First-principles data

With HSE, we obtain for the (1 1 0) facet of Co3Si (Cmcm, No. 63) (14.2 Å slab) (remark: doubtful: the cells may be in different spin or electronic states, so their differences needn't come from the stated change) an electron work function of 4.23 eV.

With rev-vdW-DF2, we obtain for the (0 0 1) facet of Pt3Nb2 (Immm, No. 71) (21.2 Å slab) an electron work function of 5.47 eV.